Calculated properties

Task: estimate the HSE06 ΔSCF on r2SCAN+rVV10 geometries result for an N atom (bonded to 2 C and Mo, and to Al of the surface) of intact adsorbed Mo(NMe2)4 on a-Al₂O₃ (7.2 OH/nm²) (at a coverage of 0.90/nm²) (remark: its lab check passed, but had no case like this; one small patch, and a learned potential made the glass; the surface is metastable, as it has a lower form; at best metastable, as a reacted form is lower).
Answer: N 1s BE (vs. E_vac of the adsorbate-free surface, one-point calibration to experiment) 403.81 eV